Simulation summary

Compound, Symmetry, Case, Functional, Theoretical electronic band gap [eV]
CsRb2Ag3As2, R-3m, "-4.5% biaxial strain in the (0001) plane, other dimensions held", LAK, 1.5